Calculated properties

When the reaction MoCp2H2 → C10H11Mo* + H* (by C-H scission; MoCp2H2 = bis(cyclopentadienyl)dihydridomolybdenum) on pristine Cu(111) (0.88 nm² cell) is calculated with rev-vdW-DF2//r2SCAN+rVV10 (remark: r2SCAN+rVV10 missed its lab check on barriers), the activation energy from the adsorbed state is 0.82 eV and the apparent barrier (transition state vs. separated reactants) is -0.27 eV.